crystal, case, functional, remark, result
InGaZnO4 (amorphous), "O atom (neighbours Zn at 1.85 Å (which has 3 O), Ga at 1.92 Å (4 O), Zn at 2.14 Å (4 O), In at 2.41 Å (6 O); 1.92 Å from the defect) at an O vacancy (charge +2; the missing O was bonded to 1 Ga and 2 Zn; nearest metals Zn at 2.0 Å, Zn at 2.0 Å, Ga at 2.6 Å, Ga at 2.9 Å and In at 3.7 Å)", HSE06 on r2SCAN geometries, such values missed their lab check; a learned potential made the glass; includes a lasting rearrangement of the glass, quadrupole coupling C_Q of ¹⁷O -3.99 MHz; field-gradient asymmetry η 0.63
amorphous In-Ga-Zn oxide (In:Ga:Zn = 4:2:3), "O atom (bonded to 4 In at 2.17 to 2.24 Å), defect-free, quenched sample 2", r2SCAN with semicore states, such values missed their lab check; a learned potential made the glass, quadrupole coupling C_Q of ¹⁷O -2.08 MHz
amorphous indium-gallium oxide (1:2 In:Ga), "O atom (bonded to 3 Ga; to 4 Ga without the defect; 2.96 Å from the defect) at interstitial H (charge +1; as a hydroxyl; nearest metals Ga at 2.5 Å, Ga at 2.6 Å, In at 2.7 Å, Ga at 2.7 Å and In at 2.9 Å)", r2SCAN, such values missed their lab check; a learned potential made the glass; includes a lasting rearrangement of the glass, quadrupole coupling C_Q of ¹⁷O 4.34 MHz; field-gradient asymmetry η 0.28
In2O3 (amorphous), "O atom (bonded to 4 In at 2.17 to 2.36 Å), defect-free, quenched sample 4", LAK on r2SCAN geometries, such values missed their lab check; a learned potential made the glass, quadrupole coupling C_Q of ¹⁷O 2.57 MHz
amorphous indium-gallium oxide (1:1 In:Ga), "O atom (bonded to 3 In and 1 Ga; 3.03 Å from the defect) at interstitial H (charge -1; as a hydroxyl; nearest metals Ga at 2.4 Å, Ga at 2.4 Å, Ga at 2.6 Å, In at 2.9 Å and In at 3.1 Å)", LAK on r2SCAN geometries, "such values missed their lab check; a learned potential made the glass; it may ionize in a larger cell; metals trap two of the electrons, and in HSE06 such forms are almost never as stable as charge +1; includes a lasting rearrangement of the glass", quadrupole coupling C_Q of ¹⁷O -1.95 MHz
amorphous In-Ga-Zn-O (In:Ga:Zn = 1:3:6), "O atom (bonded to 2 In, 1 Ga and 1 Zn; 2.80 Å from the defect) at an O vacancy (charge 0; the missing O was bonded to 2 In, 1 Ga and 1 Zn; nearest metals Zn at 1.8 Å, In at 1.8 Å, Ga at 2.3 Å, In at 2.6 Å and Zn at 3.3 Å)", HSE06 on r2SCAN geometries, "such values missed their lab check; a learned potential made the glass; it may ionize in a larger cell; the sign means little, as η is near 1", quadrupole coupling C_Q of ¹⁷O 2.00 MHz
amorphous indium-gallium oxide (3:1 In:Ga), "O atom (bonded to 3 In and 1 Ga at 1.86 to 2.38 Å), defect-free, quenched sample 3", HSE06 on r2SCAN geometries, such values missed their lab check; a learned potential made the glass, quadrupole coupling C_Q of ¹⁷O 2.17 MHz
amorphous In-Ga-Zn-O (In:Ga:Zn = 5:1:6), "O atom (bonded to 1 In, 1 Ga and 2 Zn at 1.92 to 2.15 Å), defect-free, quenched sample 2", HSE06 on r2SCAN geometries, such values missed their lab check; a learned potential made the glass, quadrupole coupling C_Q of ¹⁷O -2.00 MHz
amorphous In-Ga-Zn-O (In:Ga:Zn = 4:1:1), "O atom (bonded to 3 In and 1 Zn; 2.47 Å from the defect) at an O vacancy (charge +2; the missing O was bonded to 4 In; nearest metals In at 2.3 Å, In at 2.3 Å, In at 2.5 Å, In at 2.6 Å and Ga at 3.7 Å)", HSE06 on r2SCAN geometries, such values missed their lab check; a learned potential made the glass, quadrupole coupling C_Q of ¹⁷O -2.38 MHz
amorphous In-Ga-Zn-O (In:Ga:Zn = 1:2:1), "O atom (bonded to 2 In and 1 Ga at 1.81 to 2.11 Å) (the lower in coupling of 2 such), defect-free, quenched sample 2", HSE06 on r2SCAN geometries, such values missed their lab check; a learned potential made the glass, quadrupole coupling C_Q of ¹⁷O 5.29 MHz
amorphous gallium-zinc oxide (1:2 Ga:Zn), "O atom (bonded to 1 Ga and 2 Zn; to 1 Ga and 3 Zn without the defect; 3.39 Å from the defect) at an O vacancy holding one H (charge -1; as H on metal; the missing O was bonded to 1 Ga and 3 Zn; nearest metals Zn at 1.5 Å, Zn at 1.6 Å, Zn at 1.8 Å, Zn at 2.0 Å and Zn at 3.3 Å)", HSE06 on r2SCAN geometries, "such values missed their lab check; a learned potential made the glass; metals trap two of the electrons, and in HSE06 such forms are almost never as stable as charge +1", quadrupole coupling C_Q of ¹⁷O 5.06 MHz
amorphous In-Ga-Zn-O (In:Ga:Zn = 1:1:4), "O atom (bonded to 4 Zn at 1.95 to 2.02 Å), defect-free, quenched sample 3", HSE06 on r2SCAN geometries, such values missed their lab check; a learned potential made the glass, quadrupole coupling C_Q of ¹⁷O 1.43 MHz
amorphous indium-gallium oxide (2:1 In:Ga), "O atom (bonded to 2 In and 1 Ga at 1.83 to 2.15 Å), defect-free, quenched sample 1", HSE06 on r2SCAN geometries, such values missed their lab check; a learned potential made the glass, quadrupole coupling C_Q of ¹⁷O 5.47 MHz
amorphous indium-zinc oxide (1:3 In:Zn), "O atom (bonded to 1 In and 3 Zn at 1.97 to 2.14 Å), defect-free, quenched sample 3", LAK on r2SCAN geometries, such values missed their lab check; a learned potential made the glass, quadrupole coupling C_Q of ¹⁷O -2.10 MHz
amorphous gallium-zinc oxide (5:1 Ga:Zn), "O atom (bonded to 2 Ga and 1 Zn; 3.93 Å from the defect) at an O vacancy (charge +2; the missing O was bonded to 3 Ga and 1 Zn; nearest metals Ga at 2.1 Å, Ga at 2.3 Å, Ga at 2.8 Å, Zn at 2.9 Å and Ga at 3.1 Å)", HSE06 on r2SCAN geometries, such values missed their lab check; a learned potential made the glass; includes a lasting rearrangement of the glass, quadrupole coupling C_Q of ¹⁷O 5.66 MHz
Ga2O3 (amorphous), "O atom (bonded to 3 Ga; 3.04 Å from the defect) at interstitial H (charge -1; as a hydroxyl; nearest metals Ga at 2.6 Å, Ga at 2.6 Å, Ga at 2.8 Å, Ga at 2.9 Å and Ga at 3.1 Å)", LAK on r2SCAN geometries, "such values missed their lab check; a learned potential made the glass; metals trap two of the electrons, and in HSE06 such forms are almost never as stable as charge +1; includes a lasting rearrangement of the glass; the sign means little, as η is near 1", quadrupole coupling C_Q of ¹⁷O 4.94 MHz
amorphous In-Ga-Zn oxide (In:Ga:Zn = 1:1:2), "O atom (bonded to 1 Ga and 3 Zn at 1.87 to 2.18 Å), defect-free, quenched sample 4", r2SCAN, "such values missed their lab check; a learned potential made the glass; the sign means little, as η is near 1", quadrupole coupling C_Q of ¹⁷O 3.58 MHz; field-gradient asymmetry η 1
amorphous In-Ga-Zn-O (In:Ga:Zn = 10:1:1), "O atom (bonded to 4 In at 2.11 to 2.24 Å), defect-free, quenched sample 2", r2SCAN with semicore states, such values missed their lab check; a learned potential made the glass, quadrupole coupling C_Q of ¹⁷O 1.55 MHz
amorphous In-Ga-Zn-O (In:Ga:Zn = 1:4:1), "O atom (bonded to 1 Ga and 3 Zn at 1.89 to 2.12 Å), defect-free, quenched sample 1", HSE06 on r2SCAN geometries, such values missed their lab check; a learned potential made the glass, quadrupole coupling C_Q of ¹⁷O -1.96 MHz
amorphous In-Ga-Zn-O (In:Ga:Zn = 2:2:1), "O atom (neighbours Ga at 1.81 Å (which has 4 O), Ga at 1.84 Å (4 O), In at 2.20 Å (6 O); 2.38 Å from the defect) at interstitial H (charge -1; as H on metal; nearest metals In at 1.7 Å, Ga at 2.5 Å, Ga at 2.6 Å, Ga at 3.3 Å and Ga at 3.3 Å)", HSE06 on r2SCAN geometries, such values missed their lab check; a learned potential made the glass; the structure isn't a minimum in HSE06; usually not the lowest form at this charge, quadrupole coupling C_Q of ¹⁷O 6.08 MHz; field-gradient asymmetry η 0.47
amorphous In-Ga-Zn oxide (In:Ga:Zn = 3:1:1), "O atom (bonded to 2 In and 1 Ga at 1.82 to 2.23 Å), defect-free, quenched sample 4", r2SCAN with semicore states, "such values missed their lab check; a learned potential made the glass; the sign means little, as η is near 1", quadrupole coupling C_Q of ¹⁷O 3.11 MHz
amorphous In-Ga-Zn-O (In:Ga:Zn = 3:1:2), "O atom (bonded to 2 In and 1 Zn at 1.88 to 2.07 Å), defect-free, quenched sample 4", r2SCAN, such values missed their lab check; a learned potential made the glass, quadrupole coupling C_Q of ¹⁷O 5.05 MHz; field-gradient asymmetry η 0.56
amorphous In-Zn oxide (In:Zn = 1:1), "O atom (bonded to 2 In and 2 Zn; 3.52 Å from the defect) at interstitial H (charge -1; as a hydroxyl; nearest metals Zn at 2.5 Å, In at 2.6 Å, In at 2.7 Å, Zn at 2.8 Å and In at 2.8 Å)", r2SCAN, "such values missed their lab check; a learned potential made the glass; it may ionize in a larger cell; metals trap two of the electrons, and in HSE06 such forms are almost never as stable as charge +1; includes a lasting rearrangement of the glass; the sign means little, as η is near 1", quadrupole coupling C_Q of ¹⁷O 2.87 MHz; field-gradient asymmetry η 0.96
amorphous In-Ga-Zn-O (In:Ga:Zn = 5:1:3), "O atom (bonded to 2 In, 1 Ga and 1 Zn; 2.27 Å from the defect) at interstitial H (charge +1; as a hydroxyl; nearest metals In at 2.3 Å, In at 2.5 Å, In at 2.6 Å, Ga at 2.6 Å and In at 3.2 Å)", LAK on r2SCAN geometries, such values missed their lab check; a learned potential made the glass, quadrupole coupling C_Q of ¹⁷O -3.55 MHz